At the CCSD(T)//ωB97X-D3(BJ) level, the gas-phase dissociative ionization e⁻ + InCl(OiPr) → In(OiPr)⁺ + Cl + 2 e⁻ (remark: not checked against measurements) shows a thermochemical threshold energy at 0 K of 10.29 eV.
At the B2GP-PLYP-D3(BJ)//ωB97X-D3(BJ) level, the gas-phase dissociative ionization e⁻ + MoO2Cl(OMe) → MoO2Cl⁺ + OCH3 + 2 e⁻ (remark: not checked against measurements) shows a thermochemical threshold energy at 0 K of 13.42 eV.
According to r²SCAN-D4//ωB97X-D3(BJ), the electron-induced loss of a singly charged fluorine cation from gas-phase MgF2 leaving neutral MgF and 2 free electrons (remark: not checked against measurements) has a thermochemical threshold energy at 0 K of 23.38 eV.
At the PBE0-D3(BJ)//ωB97X-D3(BJ) level, the polar dissociation of an isolated VO(NH2)2 molecule to VO(NH2)⁺ and NH2⁻ by electron impact (remark: not checked against measurements) shows a thermochemical threshold energy at 0 K of 10.89 eV.